DFT results

DFT-HSE06 predicts that Ni4CoAl5 (P4/mmm) (remark: doubtful: it includes the strain energy of another functional's geometry) has an enthalpy of formation of -0.68 eV atom⁻¹.
DFT-HSE06 predicts that hexagonal Ni₇Si (No. 187) (remark: doubtful) has an enthalpy of formation of -0.24 eV atom⁻¹.